Calculated properties

## amorphous GaZnO_x (Ga/Zn = 5/1), O atom (bonded to 2 Ga and 1 Zn; 3.20 Å from the defect) (the higher in coupling of 2 such) at an O vacancy (charge 0; the missing O was bonded to 2 Ga and 1 Zn; nearest metals Zn at 1.6 Å, Ga at 1.7 Å, Ga at 1.7 Å, Ga at 3.2 Å and Ga at 3.7 Å)
LAK on r2SCAN geometries results
remark: such values missed their lab check; a learned potential made the glass
C_Q (e²qQ/h) of ¹⁷O: 4.68 MHz

## amorphous Ga-Zn oxide (Ga:Zn = 1:2), Zn atom (bonded to 4 O; 3.90 Å from the defect) at an O vacancy (charge +2; the missing O was bonded to 1 Ga and 2 Zn; nearest metals Zn at 2.1 Å, Zn at 2.1 Å, Ga at 2.5 Å, Zn at 2.9 Å and Zn at 3.3 Å)
LAK on r2SCAN geometries results
remark: such values missed their lab check; a learned potential made the glass; includes a lasting rearrangement of the glass
C_Q(⁶⁷Zn): -11.4 MHz

## ZnTe (space group F-43m), P on Te's site next to a vacancy of Zn, in its lowest form at each charge
r2SCAN meta-GGA results
remark: the pair may not be bound; not checked against measurements
(-2/-3) charge transition level above the VBM: 1.36 eV
d(E$_T$ − E$_V$)/dp, -2/-3 level: -25 meV/GPa
rate of change with pressure of E$_C$ − E$_T$ for the (-2/-3) level: 126 meV/GPa

## amorphous InGaO_x (In/Ga = 1/1), O atom (bonded to 1 In and 2 Ga at 1.83 to 2.16 Å) (the lower in coupling of 2 such), quenched structure 6, no defects
LAK on r2SCAN geometries results
remark: such values missed their lab check; a learned potential made the glass
C_Q (e²qQ/h) of ¹⁷O: 4.87 MHz

## amorphous InGaO_x (In/Ga = 1/5), O atom (bonded to 1 In and 2 Ga; 3.83 Å from the defect) at an O vacancy holding two H (charge 0; as two H on metals; the missing O was bonded to 3 Ga; nearest metals Ga at 2.0 Å, Ga at 2.1 Å, Ga at 2.5 Å, Ga at 3.4 Å and In at 3.5 Å)
r2SCAN meta-GGA results
remark: not checked against measurements; a learned potential made the glass; with the core hole its sign may differ
O 1s XPS binding energy shift (initial-state approximation) referenced to the mean of all O sites in the defect-free film: -0.32 eV
initial-state O 1s core-level binding energy shift relative to the same atom in the defect-free structure: -0.11 eV

## diniobium nitride (space group P-31m), potassium-for-niobium substitution (K$_\text{Nb}$)
r2SCAN meta-GGA results
Bader charge on K: 0.52 e
K site moment, m(K): 0 μB
Ω$_{rel}$: 7.6 Å^3
d$_{min}$(K-N): 2.35 angstrom
d$_{min}$(K-Nb): 3.00 angstrom

## a free-standing (101) film of 6 cation layers cut from anatase (I41/amd) TiO2, 2×1 cell, bare, doped with 1 Ba for Ti and 1 O vacancy per 39 Å² cell, dopants in the middle layers
r2SCAN+rVV10 results
remark: not checked against measurements
dopant-induced mean bond-vector change of cation layer 1 (counted from each surface and averaged over both faces): 0.03 angstrom
dopant-induced mean bond-vector change of cation layer 2 (counted from each surface and averaged over both faces): 0.09 angstrom
dopant-induced mean bond-vector change of cation layer 3 (counted from each surface and averaged over both faces): 0.54 angstrom

## amorphous InGaO_x (In/Ga = 2/1), Ga atom (bonded to 4 O; 2.83 Å from the defect) at interstitial H (charge -1; as H on metal; nearest metals In at 1.8 Å, Ga at 2.5 Å, Ga at 2.8 Å, Ga at 2.9 Å and Ga at 3.0 Å)
HSE06 on r2SCAN geometries results
remark: such values missed their lab check; a learned potential made the glass; usually not the lowest form at this charge; includes a lasting rearrangement of the glass
⁷¹Ga C_Q: 21.3 MHz

## N_O with added H near the a-Al$_2$O$_3$/a-In$_3$GaZn$_2$O$_8$ interface, 2.4 Å deep in a-In$_3$GaZn$_2$O$_8$, measured from interface 1
r2SCAN meta-GGA results
remark: one site in one model; the passivant doesn't stay bonded at the defect; its depth differs with its charge; this method missed its lab check
O-H bond distance, charge state +6: 0.994 angstrom
harmonic O–H stretching wavenumber in charge state +6: 3152 cm⁻¹
anharmonically corrected O-H stretching frequency, q = +6: 2786 cm⁻¹
harmonic O–D stretching frequency, charge state +6: 2294 cm⁻¹
anharmonic ν(O-D), q = +6: 2105 cm⁻¹

## gaseous SeMe(OSiMe3), name: methyl(trimethylsiloxo)selenium
G0W0@ωB97X-D3(BJ)//ωB97X-D3(BJ) results
remark: not checked against measurements
binding energy of occupied level 13 counted down from the HOMO, degenerate levels counted once: 20.4 eV
binding energy of occupied level 14 counted down from the HOMO, degenerate levels counted once: 22.1 eV
binding energy of occupied level 15 counted down from the HOMO, degenerate levels counted once: 22.9 eV
binding energy of occupied level 16 counted down from the HOMO, degenerate levels counted once: 23.9 eV
binding energy of occupied level 17 counted down from the HOMO, degenerate levels counted once: 30.1 eV

## H/Ru(0001) (1 ML, fcc hollow), I atom (in a molecule with no bond to the surface; bonded to Hf; one of 4 alike) of intact adsorbed HfI4, adsorbed at an areal density of 0.99/nm²
r2SCAN ΔSCF on r2SCAN+rVV10 geometries results
remark: not checked against measurements
I 3d5/2 BE shift, initial-state part (adsorbate-free surface WF added, reference: I bonded to Hf in gas-phase HfI$_4$): 0.11 eV

## zinc-blende AlAs (space group F-43m), Zn migration by the interstitial mechanism, path: the lowest for long-range travel, charge 0
r2SCAN meta-GGA results
remark: not checked against measurements
migration energy ΔE$_m$: 1.03 eV

## bare Ir(111), ordered monolayer of the carboxylic acid C8H8O2 (R-COOH → RCOO* + ½ H2, R = benzyl), 4.49 molecules per nm², 2 per cell
rev-vdW-DF2 results
remark: not checked against measurements
work function of the bare surface: 5.79 eV

## rhombohedral InGaZnO$_4$ (R3m) with V substituting for 11.1% of the Zn (1.4×10²¹ dopants per cm³), Ga/Zn layer-ordered crystal, periodic neutral dopants, pristine r2SCAN cell, no SOC
TASK on r2SCAN geometries results
remark: not checked against measurements
projection of the CBM state onto V: 0.5 %
spin splitting at the bottom of the conduction band (E$_{minority}$ − E$_{majority}$): 0.026 eV

## amorphous Ga-Zn oxide (Ga:Zn = 2:1), O atom (of a hydroxyl; neighbours Ga at 1.88 Å (which has 4 O), Ga at 1.88 Å (4 O); H at 1.015 Å; 1.01 Å from the defect) at interstitial H (charge +1; as a hydroxyl; nearest metals Ga at 2.4 Å, Ga at 2.6 Å, Zn at 2.6 Å, Ga at 2.6 Å and Zn at 3.2 Å)
r2SCAN with a full core hole results
remark: such values missed their lab check; a learned potential made the glass
O K-edge NEXAFS onset shift referenced to the same atom without the defect: 1.52 eV
O K-edge absorption centroid shift relative to the same atom without the defect: 1.22 eV

## C at the Σ3 (111)[1-10] symmetric tilt grain boundary of bcc Ta, solute at its minimum-energy site, area per solute 0.76 nm²
r2SCAN meta-GGA results
smallest C-Ta spacing around the C solute: 2.12 angstrom
Voronoi cell volume of the C solute: 10.5 Å^3

## gaseous V(CH3CH(CH3)O)Cl3
ωB97X-D3(BJ) results
electric dipole magnitude: 3.82 D

## SiMe3(NMe2) adsorbed on amorphous Ta2O5 with 4.7 OH per nm², coverage 0.79 per nm², reacted: SiC5H16N (with H from the surface, unbound)
rev-vdW-DF2//r2SCAN+rVV10 results
remark: not checked against measurements; one small patch, and a learned potential made the glass; the surface is metastable, as it has a lower form; other products may be lower
adsorption energy of the reacted state relative to the gas-phase molecule (negative if exothermic): -1.34 eV

## 4H-silicon carbide, interstitial iron atom (Fe$_\text{i}$), 4H, q = -2
r2SCAN + T-matrix results
remark: not checked against measurements; the defect's scattering is probably a little low; a charged defect's resonance can depend on the cell's size
f$_{res}$,min from the phonon scattering phase shifts, sharp or broad resonance: 7.0 THz

## a-ZrSiO$_4$, reaction Si-O + NH3 → Si-NH2 + H-O of one molecule with one Si-O bond, one scissile bond (1.67 Å, chosen for a low TS), attacked Si center bound to 4 O, leaving-group O to 1 Si and 2 Zr at 98° and 105° to the scissile bond
r2SCAN+rVV10 results
remark: not checked against measurements; a learned potential made the glass; other bonds change too; the search is unsure in glasses with a metal
energy of the molecular precursor state relative to the gas-phase molecule plus the empty glass: -1.13 eV

## a-SiO$_2$ with a surface fluorine concentration of 4.1 at./nm², etch step (*O)SiF3 + HF(g) + HF(g) → *OH + HF(g) + SiF4(g) (HF breaking the last Si-O back bond, with a second HF as the proton's relay; once the site has reacted with 2 HF), Si center with bond distances of 1.56, 1.57 and 1.57 Å to F and 1.60 Å to O before reaction, 1.60 Å bond cleaved, 1.45 nm² simulation cell
HSE06-D3(BJ)//r2SCAN+rVV10 with a CCSD(T) cluster correction results
remark: r2SCAN+rVV10 missed its lab check on barriers; one patch of a glass that a learned potential made; one site of one small amorphous model; the surface is metastable, as it has a lower form
ΔE‡ relative to the adsorbed reactants: 1.55 eV
relative TS energy (separated reactants = 0): 0.66 eV
backward barrier from the surface-bound products: 1.12 eV

## InN (P63mc) with S on 1.39% of the N sites (4.5×10²⁰ cm⁻³), periodic array of neutral dopants, at the undoped r2SCAN lattice, no spin-orbit coupling
LAK on r2SCAN geometries results
remark: the same calculation in HSE06 missed its lab check
cc component of the optical mass tensor for undoped host bands rigidly filled to the same electron density: 0.307 m_0
optical effective mass normal to c of the undoped host at the same electron density in the rigid-band approximation: 0.334 m_0

## amorphous In-Ga-Zn oxide (In:Ga:Zn = 3:1:2), In atom (neighbours O at 2.14, 2.23, 2.24, 2.24 and 2.42 Å; H at 1.81 Å; nearest metal Zn at 3.01 Å; 1.8 Å from the defect) at an O vacancy with one H 2.1 Å away (charge -1; as H on metal; the missing O was bonded to 3 In; the metals nearest to the vacant site are In at 1.8 Å, In at 2.1 Å, In at 2.5 Å, In at 3.7 Å and In at 3.7 Å)
r2SCAN meta-GGA results
remark: such values missed their lab check, which had only other elements; a learned potential made the glass; the structure isn't a minimum in HSE06; it may ionize in a larger cell; metals trap two of the electrons, and in HSE06 such forms are almost never as stable as charge +1
C_Q (e²qQ/h) of ¹¹⁵In: 310 MHz
quadrupole asymmetry parameter η: 0.52

## gaseous AlCl(OMe), name: chloro(methoxo)aluminium
binary-encounter-Bethe (BEB) theory on G0W0 levels//ωB97X-D3(BJ) results
remark: not checked against measurements
total electron-impact ionization cross section at 10 eV: 0.141 Å²
total electron-impact ionization cross section at 12 eV: 0.503 Å²
total electron-impact ionization cross section at 15 eV: 1.90 Å²
total electron-impact ionization cross section at 20 eV: 4.53 Å²
total electron-impact ionization cross section at 30 eV: 8.04 Å²
total electron-impact ionization cross section at 50 eV: 10.8 Å²